Computed values

Calculations on CoGe (cobalt monogermanide) (No. 191) with r2SCAN meta-GGA yield a compression modulus of 179 GPa.

With r2SCAN+rVV10, we obtain for Ba5Ag2As2S (No. 12) a compression modulus of 30 GPa.